{"compound": "RbBr", "space_group": "R3m", "method": "DFT (r2SCAN)", "average electron effective mass [m_e]": 0.39}
{"compound": "rhombohedral TiGaBr₆", "space_group": "R-3", "method": "SevenNet-0 (machine-learned potential)", "elastic constant C44 [GPa]": 13.26, "νH": 0.184, "longitudinal acoustic velocity (polycrystalline average) [km s⁻¹]": 2.731, "polycrystalline shear wave velocity [km s⁻¹]": 1.699, "Debye temperature derived from elastic moduli [K]": 181.3}
{"compound": "rhombohedral CaS₂C₂O₆F₆", "space_group": "R-3", "system": "(0001)-plane biaxial strain: +2.4%", "method": "rev-vdW-DF2", "remark": "doubtful: the pseudopotential, basis or grid may have caused an error", "average volume per atom [Å^3/atom]": 15}
{"compound": "MgPdGa", "space_group": "I4mm", "method": "PET-OMat-S (machine-learned potential)", "G_Hill [GPa]": 35.67, "E_VRH [GPa]": 93.77, "elastic constant C11 [GPa]": 112.1, "elastic constant C12 [GPa]": 89.37, "elastic constant C13 [GPa]": 63.06, "elastic constant C33 [GPa]": 107.7}